First-principles data

Compound	Case	Functional	∫(ρ↑ − ρ↓) dV over the atom's Voronoi cell [electrons]
zinc-blende SiC	Vac_{C}-O_{C} associate, 3C polytype, charge +1, spin 1/2, about Cs symmetry, nucleus: Si with 4 C at 1.88 to 1.89 Å, 3.05 Å from the atom with the most spin, mean of 2 alike	r²SCAN on HSE06 geometries	0.014